Calculated properties

DFT (PBEsol) run on FeGeSi (space group Ima2), AFM stacking of FM (100) layers finished: calculated E_gap = 0.0 eV
vdW-DF-C09 run on BAlSb₂ (space group R3m), ε_biax = -1% in the (0001) plane finished: V/N = 24 A^3/atom